First-principles data

When Cu4Te2SCl in I-42m, no. 121 is calculated with r2SCAN, the density is 5.60 g/cm³, the energy above competing phases is 12 meV/atom, the cohesive energy is 3.31 eV/atom and the states at Fermi level is 0.43 per eV per atom.
When SnAu2MgO4 in C2/c, no. 15 is calculated with HSE06, the formation energy is -1.31 eV per atom.
We ran PBEsol on Zr6Ba2N9 in P-31m, no. 162 and found that its density is 6.31 g/cm³, its energy above competing phases is -6 meV/atom and its states at Fermi level is 0.14 per eV per atom.
We ran r2SCAN on Ag2Nb3O9 in P1 and found that its largest atomic moment is 0.40 μB, its magnetisation is 0.07 T, its size of the spin polarisation at Fermi level is 100 % and its lead of parallel spins over the best other order is 6 meV per magnetic atom.
We ran r2SCAN on the (001) surface of NiPb2Bi2 in P4bm (slab: large) and found that its adsorption energy of H by r2SCAN is 0.35 eV.
We ran r²SCAN+rVV10 on Ir2CaB2 in Fddd, no. 70 and found that its formation energy is -0.74 eV per atom.
We ran a learned potential, on a structure that the potential relaxed and DFT didn't on Al2B3C3 in P6_3/mcm, no. 193 and found that its volume by a learned potential, on a structure that it relaxed and DFT didn't is 8.77 Å³ per atom, its formation energy by a learned potential, on a structure that it relaxed and DFT didn't is 0.159 eV per atom and its energy above rivals by a learned potential, on a structure that it relaxed and DFT didn't is 356 meV per atom.
We ran HSEsol on AuBi7K24Cl48 in P-1, no. 2 and found that its computed band gap is 1.87 eV.